PBEsol on HSE06 geometries run on hexagonal GeO₂, O monovacancy, charge +1, spin 1/2, about C1 symmetry, nucleus: Ge with 3 O at 1.76 to 1.77 Å, with the most spin (remark: this charge is never the stable one; the isotropic part lacks core polarization) finished: isotropic ⁷³Ge hyperfine coupling a = -579 MHz, axial ⁷³Ge hyperfine coupling b (A∥ = a + 2b) = -19.3 MHz
PBEsol on HSE06 geometries run on Ge, single vacancy, at the measured lattice, charge -3, spin 1/2, about C1 symmetry, nucleus: Ge with 4 Ge at 2.46 to 2.53 Å, 2.53 Å from the atom with the most spin (remark: probably depends on the cell's size; sensitive to the k-mesh; rough, as it's sensitive to the k-mesh; the isotropic part lacks core polarization) finished: isotropic ⁷³Ge hyperfine coupling a = -16.5 MHz, axial ⁷³Ge hyperfine coupling b (A∥ = a + 2b) = -2.31 MHz
HSE06 run on zinc blende SiGe, Si monovacancy, an ordered alloy, charge -2, spin 1, about C3v symmetry, nucleus: Ge with 4 Si at 2.40 to 2.41 Å, 4.1 Å from the atom with the most spin, mean of 3 alike (remark: the ground state is unsure; the isotropic part lacks core polarization) finished: isotropic ⁷³Ge hyperfine coupling a = -3.91 MHz, axial ⁷³Ge hyperfine coupling b (A∥ = a + 2b) = -0.72 MHz